P_Si substitutional defect near the nitrided SiO$_2$/4H-SiC(11$\bar{2}$0) interface, site 2.2 Å into 4H-SiC from slab interface 1 | HSE06 (remark: one site in one model; one charge is only metastable; this method missed its lab check) | position of the +1/-1 charge transition level relative to the valence-band maximum of 4H-SiC 3.41 eV